compound, symmetry, case, theory, remark, result
w-AlN, -, "C atom occupying a N lattice site complexed with a Hf atom occupying an Al lattice site, charge +1, spin 1/2, about C3v symmetry, nucleus: N with 4 Al at 1.90 to 1.95 Å, 5.09 Å from the atom with the most spin", r²SCAN on HSE06 geometries, in a test radical the isotropic part was over 25% off the all-electron value, ¹⁴N isotropic hyperfine coupling constant 0.65 MHz; dipolar hyperfine coupling T of ¹⁴N (A∥ = A_iso + 2T) 0.54 MHz
wurtzite GaN, "P6₃mc, No. 186", "Cd atom occupying a Ga lattice site complexed with a Zn atom occupying a Ga lattice site, charge -1, spin 1/2, about C1 symmetry, nucleus: N with 3 Ga at 1.92 to 1.93 Å and 1 Zn at 2.02 Å, 3.07 Å from the atom with the most spin", DD-PBE0 on HSE06 geometries, -, ¹⁴N isotropic hyperfine coupling constant 11.3 MHz; dipolar hyperfine coupling T of ¹⁴N (A∥ = A_iso + 2T) 6.36 MHz; local spin population from Voronoi analysis 0.122 electrons
β-Si₃N₄, -, "Ge atom occupying a Si lattice site complexed with a Si antisite on the N site, charge +2, spin 1/2, on the N site with 3 Si at a mean 1.74 Å, about Cs symmetry, nucleus: N with 3 Si at 1.73 Å, 5.39 Å from the atom with the most spin, mean of 2 alike", r²SCAN on HSE06 geometries, in a test radical the isotropic part was over 25% off the all-electron value, ¹⁴N isotropic hyperfine coupling constant 1.36 MHz; dipolar hyperfine coupling T of ¹⁴N (A∥ = A_iso + 2T) 0.31 MHz
hexagonal BN, -, "Be atom occupying a B lattice site complexed with a C atom occupying a N lattice site, at the measured lattice, charge 0, spin 1, about C2v symmetry, nucleus: N with 3 B at 1.44 to 1.46 Å, 2.4 Å from the atom with the most spin, mean of 2 alike", PBEsol on HSE06 geometries, the ground state is unsure, ¹⁴N isotropic hyperfine coupling constant 5.93 MHz; dipolar hyperfine coupling T of ¹⁴N (A∥ = A_iso + 2T) -1.25 MHz; ¹⁴N nuclear quadrupole coupling constant 0.07 MHz; local spin population from Voronoi analysis 0.082 electrons